First-principles data

formula & space group & case & functional & remark & log₁₀(N$_{vac}$/N$_{host}$) for a trapped S fraction of 0.5 at T = 100 °C & log₁₀(N$_{vac}$/N$_{host}$) for a trapped S fraction of 0.5 at T = 400 °C & log₁₀(N$_{vac}$/N$_{host}$) for a trapped S fraction of 0.5 at T = 800 °C \\
\hline
RhSi & Pnma & S trapped at a vacancy of Rh & RPBE on rescaled r2SCAN geometries & not checked against measurements & -45.2 & -25.4 & -16.2 \\